Calculated properties

Formula & Space group & Case & Theory & Remark & Result \\
\hline
amorphous phase of In-Ga-Zn-O with 3:1:1 cation stoichiometry & - & Ga atom (bonded to 4 O; 1.80 Å from the defect) at an O vacancy (charge +2; the missing O was bonded to 2 In and 1 Ga; nearest metals Ga at 1.8 Å, In at 2.0 Å, In at 2.5 Å, In at 3.4 Å and Zn at 3.5 Å) & HSE06 on r²SCAN geometries & such values missed their lab check; a learned potential made the glass; includes a lasting rearrangement of the glass & gallium-71 quadrupolar coupling C_Q 18.1 MHz \\
cubic In2O3 & - & silicon–magnesium defect pair (Si_In–Mg_In), charge +1, spin 1/2, on the In site with 6 O at a mean 2.18 Å and the In site with 6 O at a mean 2.19 Å, about C1 symmetry, nucleus: O with 1 Mg at 2.13 Å and 2 In at 2.13 to 2.24 Å, with the most spin & PBEsol on HSE06 geometries & a lower, rearranged state exists & ¹⁷O A_iso -25.4 MHz; anisotropic ¹⁷O hyperfine coupling constant b (A∥ = a + 2b) -93.7 MHz; ¹⁷O quadrupole coupling constant -8.51 MHz; N↑ − N↓ in the atom's Voronoi cell 0.637 electrons \\
clean W(100) surface after uptake of 10.0 F atoms/nm² & - & removal of one surface atom as WF6(g), simulation cell with a 0.80 nm² cross-section parallel to the surface & r²SCAN+rVV10 & not checked against measurements; an upper bound; r2SCAN+rVV10's magnetism here may be an artefact & E_rem, lowest value among the sites found, any ligands sourced from the surface 9.02 eV \\
a-InZnO (In:Zn = 1:2) & - & Zn atom (bonded to 4 O; 3.83 Å from the defect) at interstitial H (charge -1; as H on metal; nearest metals Zn at 1.8 Å, In at 1.9 Å, In at 2.3 Å, Zn at 2.8 Å and Zn at 3.2 Å) & DFT (r2SCAN) & such values missed their lab check; a learned potential made the glass; usually not the lowest form at this charge; includes a lasting rearrangement of the glass; the sign means little, as η is near 1 & ⁶⁷Zn NMR quadrupolar coupling parameter C_Q -9.8 MHz; asymmetry parameter η of the electric field gradient tensor 0.92 \\
zinc-blende InP & F-43m & Ga on P's site, charge -1, spin 1/2, about C1 symmetry, nucleus: P with 4 In at 2.56 to 2.57 Å, 4.24 Å from the atom with the most spin & DD-PBE0 on HSE06 geometries & the isotropic part lacks core polarization & isotropic component of the phosphorus-31 hyperfine tensor 57.9 MHz; axial hyperfine parameter b of phosphorus-31 (with A∥ = a + 2b) 19.2 MHz \\
perovskite KTaO3 & - & (111) film at +2% biaxial strain, space group Cm & DFT (PBEsol) & not checked against measurements & ΔE_strain relative to the unstrained structure 53.4 meV per formula unit; mean biaxial stress (negative if compressive) 6.4 GPa \\
cubic RuAl & Pm-3m, no. 221 & interstitial C-C pair, CsCl-type structure, 108-site supercell, separation 3.06 Å, 2 shared host neighbours, each C with 2 Al and 4 Ru neighbours & PBEsol on rescaled r²SCAN geometries & not checked against measurements & binding energy E_b (positive values indicate an attractive interaction) -0.224 eV \\
hydroxylated m-HfO2(-111) surface (OH coverage: 2.3 nm⁻² terminal, 2.3 nm⁻² bridging) & - & band of the bend of OH bonded to two Hf (the lower in wavenumber of 2 such; 2 modes per cell) at the reacting site before the step O-H* + SiH3(NSi2H6) → O-SiH3* + disilazane, cell covering 1.3 square nanometres & rev-vdW-DF2 & such values missed their lab check in r2SCAN+rVV10 & intensity-weighted band centre (harmonic) 939 cm^-1 \\
diamond cubic Si & - & oxygen–fluorine defect pair (O_i–F_i), spin-polarized, total moment 1 μB at charge state 0 and 0 μB at charge state -1, not the lowest-energy structure but a metastable one at charge state -1 & DD-r²SCAN & one charge is never the lowest (negative U); one charge would lose its carrier to a band; such values missed their lab check & PL band width W(0 K) for hole capture by the -1 state 0.15 eV \\
PF3-precovered Rh(111) (3.0 PF3 per nm²) with adsorbed CH3 & - & 1.01 nm² of surface per periodic cell & optB88-vdW//rev-vdW-DF2 & the same calculation in rev-vdW-DF2 missed its lab check on clean surfaces & adsorption energy (negative values indicate binding) -2.00 eV; ΔΔE_ads vs. clean surface (positive = weaker binding) 0.00 eV \\
monoclinic ZrO2 & P21/c, no. 14 & tin substituting for zirconium, overall spin moment 0 μB when the defect charge is 0, 1 μB when it is -1 & DFT (r2SCAN) & one charge is never the lowest (negative U); the host also self-traps holes; such values missed their lab check & PL band width W(0 K) for hole capture by the -1 state 0.60 eV \\
clean (111) surface of aluminum & - & Si atom (in SiH2; bonded to 2 H, and to 2 Al of the surface) of the adsorbed product of the step SiH3* → SiH2* + H* (earlier: SiH4 dissociates at its bond to H), coverage 0.91 × 10¹⁴ cm⁻² & RPBE ΔSCF on r²SCAN+rVV10 geometries & its lab check passed, but had no case like this; the product may have lower forms & Si 2p3/2 core-level binding energy (CLBE, Fermi-level reference, aligned to one measured peak) 98.91 eV \\